r²SCAN predicts that the Ta2O5(110) surface (space group Cmmm) (11.1 Å thick layer) has an IP of 6.8 eV.

PW91 gives the WRuO4(100) surface (space group Cmmm) (13.6 Å thick layer) a work function Φ of 5.7 eV.

GGA-PBEsol gives a neutral Al monovacancy (V_Al) (next to 3 As and 1 P) in Al2PAs (space group R3m) (52-site supercell, all Δμ = 0 relative to the elemental phases) (remark: doubtful: it includes the strain energy of another functional's geometry) an E_form of 3.9 eV.

PET-OMAD-S (machine-learned potential) gives the PtZnSn2(10-10) surface (space group P-3m1) (3.8 Å thick layer) a surface energy γ of 0.8 J/m^2.

GGA-PBE gives a neutral In monovacancy (V_In) in ScInAl2O6 (space group R3) (40-site supercell, all Δμ = 0 relative to the elemental phases) (remark: doubtful: it includes the strain energy of another functional's geometry) an E_form of 7.4 eV.

GGA-PBEsol predicts that the BaZnAsF(100) surface (space group P4/nmm) (6.3 Å thick layer) has a surface energy γ of 0.7 J/m^2.

PBE+D3(BJ) gives NbWS2Se2 (space group Cm) an enthalpy of formation of -0.9 eV per atom.

LDA predicts that a neutral H interstitial defect (H_i) in Y2O3 (space group R-3c) (in the yttrium-rich limit, using a cell of 30 atoms) has an E_form of 2.1 eV.

GGA-PBE gives the TiMo(100) surface (space group Cmmm) (4.8 Å thick layer) an electronic density of states near the Fermi level (within about 0.2 eV) of 1.421 states/eV per atom.

GGA-PBE predicts that the Zn5S2Se2Te(11-20) surface (space group R3m) (4.0 Å thick layer) has an IP of 5.9 eV.

WC gives the KNi2Se2(100) surface (space group I4/mmm) (5.8 Å thick layer) an electronic density of states near the Fermi level (within about 0.2 eV) of 1.268 states/eV per atom.

GGA-PBE gives the fergusonite YNbO4(010) surface (space group C2/c) (5.5 Å thick layer) (remark: doubtful: it includes the strain energy of another functional's geometry) a surface energy γ of 1.2 J/m^2.

GGA-PBE gives the (001) surface of In2MoO6 (space group P42/mnm) (4.8 Å film) a calculated band gap of 0.9 eV.

GGA-PBE predicts that wurtzite ZnS has a calculated lowest direct band-gap energy E_dir of 2.304 eV. When ZnS (P63mc) is measured, the band gap is 3.91 eV (2H, 2 K, gap at Gamma).

GGA-PBEsol predicts that In2Ga (space group I4/mmm) has an electronic density of states near the Fermi level (within about 0.2 eV) of 0.395 states/eV per atom and a Fermi-surface average of vF of 11.52 10⁵ m/s.

GGA-PBE gives TaNb2N3 (space group P2_1/m) an electronic density of states near the Fermi level (within about 0.4 eV) of 0.406 states/eV per atom.

GGA-PBE predicts that the PtPdSi2(100) surface (space group Pmn2_1) (3.5 Å thick layer) has an electronic density of states near the Fermi level (within about 0.2 eV) of 0.637 states/eV per atom.

LDA predicts that a neutral Se vacancy (next to 3 Hf) in HfZrSe4 (space group P-3m1) (24-atom cell) (remark: doubtful: the moment doesn't fit the electron count, so bands are partly filled on this k-mesh) has a net spin magnetic moment per cell of 0.648 μ_B and a max. atomic spin moment ms of 0.087 μ_B.

LDA predicts that AuNiSn (space group I4/mmm) (remark: doubtful: it includes the strain energy of another functional's geometry) has an enthalpy of formation of -0.1 eV per atom.

GGA-PBE gives the Ba2AgAuBi2(11-20) surface (space group P-6m2) (10.0 Å thick layer) an IP of 3.6 eV.

GGA-PBE gives In on the Mg site (In_Mg) in MgZnO2 (space group R-3m) (in-plane biaxial strain of -1.6%, (0001) orientation (pseudocubic {111}), 1-in-7 substitution) an energy of substitution of 5.0 eV.

vdW-DF-cx predicts that a two-dimensional crystal of Bi2InSbS2Te4 (space group Pm) (layer number N = 1) (remark: doubtful) has an IP of 5.3 eV.

MACE-MPA-0 (machine-learned potential) gives the MoSnSi(0001) surface (space group P3_212) (9.3 Å thick layer) a surface energy γ of 0.8 J/m^2.

GGA-PBEsol predicts that W substituting for Ti in rock-salt TiC (space group Fm-3m) (1 in 16) has an a-axis lattice constant of 4.294 Å, a doped-site bond distance d_avg, averaged over the 6 nearest neighbours of 2.140 Å and a ΔV_atom/V_atom of 0.039 %.

r²SCAN predicts that the HfTe2(001) surface (space group Fd-3m) (11.3 Å thick layer) has an IP of 5.3 eV.

GGA-PBE gives the A-La2O3(0001) surface (6.0 Å thick layer) an IP of 5.6 eV.

GGA-PBEsol gives the PdNiSi2(100) surface (space group Pmn2_1) (5.1 Å thick layer) (remark: doubtful: it includes the strain energy of another functional's geometry) a surface energy γ of 1.6 J/m^2.

PBE+D3(BJ) gives the Cu2InAlO4(10-10) surface (space group P-3m1) (5.3 Å thick layer) an IP of 5.0 eV.

optB88-vdW gives the NdRh2Si2(100) surface (space group I4/mmm) (8.1 Å thick layer) a work function Φ of 3.9 eV.

SCC-DFTB (tight binding) gives the (001) surface of beta-tin Si (space group I41/amd) (22.4 Å film) a surface energy γ of 0.9 J/m^2. Measurements on Si (Fd-3m) find a surface energy of 1.23 J/m² ({111} implied).

r2SCAN+D3(BJ)+SOC gives Tl8C4Te2SeS (space group R3m) (remark: doubtful: it includes the strain energy of another functional's geometry) an energy relative to the composition-weighted average of Tl4C2TeSe and Tl4C2TeS in their R3m forms of 0.231 meV/atom.

GGA-PBEsol predicts that HfNi4P2 (space group P42/mnm) has a volume per atom of 12 A^3/atom.